Computed values

Formula & Space group & Functional & Computed VBM–CBM gap [eV] \\
\hline
NaLiSb2Se4 & Imma & r2SCAN+rVV10 & 1.23 \\
Mo6CTe8 & No. 148 & r²SCAN & 0.09 \\